HSE06 ΔSCF on r²SCAN+rVV10 geometries gives an O atom (bonded to C, and to Al of the surface) of intact adsorbed tBuCOOH on a-Al₂O₃ with OH coverage of 7.2 nm⁻² (θ = 0.90 nm⁻²) (remark: one small patch, and a learned potential made the glass; the surface is metastable, as it has a lower form) a core-level O 1s binding energy (from the vacuum level of the adsorbate-free surface, calibrated to one measured line) of 538.33 eV and a core-level O 1s binding-energy shift (relative to the substrate's own line) of 2.34 eV.

r2SCAN predicts that an O atom (neighbours Ga at 1.85 Å (which has 4 O), Ga at 1.88 Å (4 O), Ga at 1.92 Å (4 O); 2.38 Å from the defect) at an O vacancy (charge +2; the missing O was bonded to 3 Ga; nearest metals Ga at 2.4 Å, Ga at 2.4 Å, Ga at 3.0 Å, Ga at 3.2 Å and Ga at 3.5 Å) in amorphous Ga2O3 (remark: not checked against measurements; a learned potential made the glass; includes a lasting rearrangement of the glass; without the cell's charged background, about 0.2 eV higher per unit of positive charge; with the core hole its sign may differ) has an initial-state O 1s binding-energy shift (relative to its element's mean in the defect-free film) of 0.64 eV and an initial-state O 1s binding-energy shift (relative to the same atom without the defect) of 0.66 eV.